Simulation summary

At the r2SCAN+rVV10 level, substitutional Sb on the Co site (Sb_Co) in L12 TaCo₃ (1 in 24) shows a density of states within about 0.4 eV of the Fermi energy of 0.705 states/eV per atom.
According to r2SCAN+rVV10, substitutional Pt on the Pd site (Pt_Pd) (site 4 of 4) in YTi₂Pd₉ [P4/mmm, tetragonal] (1 in 18) has a density of states within about 0.4 eV of the Fermi energy of 0.297 states/eV per atom.
At the r²SCAN level, Cr₂Ru [Fd-3m, cubic] shows a density of states within about 0.4 eV of the Fermi energy of 0.791 states/eV per atom.
According to vdW-DF-cx, substitutional Sr on the Ca site (Sr_Ca) in Ca₂Pd₃Bi [R-3m, rhombohedral] (25% Sr) has a density of states within about 0.4 eV of the Fermi energy of 0.449 states/eV per atom.
At the r2SCAN+SOC level, substitutional Bi on the Sn site (Bi_Sn) in Mg₇InSn₂ [I4/mmm, tetragonal] (10% Bi) shows a density of states within about 0.4 eV of the Fermi energy of 0.244 states/eV per atom.
At the r²SCAN level, VNi₁₄Ga [P4/mmm, tetragonal] (remark: doubtful) shows a density of states within about 0.4 eV of the Fermi energy of 0.995 states/eV per atom, a spin polarization around the Fermi energy of -64.13 % and a largest atomic spin magnetic moment of 0.957 μ_B.
At the r²SCAN level, substitutional Zn on the Ni site (Zn_Ni) (site 2 of 2) in TiNi₄Al₅ [P4/mmm, tetragonal] (1 in 16) shows a density of states within about 0.4 eV of the Fermi energy of 0.455 states/eV per atom.
At the r2SCAN+rVV10 level, neutral antisite Se on the Bi sublattice (Se_Bi) (site 1 of 2) in Ni₃Bi₂Se₂ [C2/m, monoclinic] (28-atom cell) shows a density of states within about 0.4 eV of the Fermi energy of 0.379 states/eV per atom.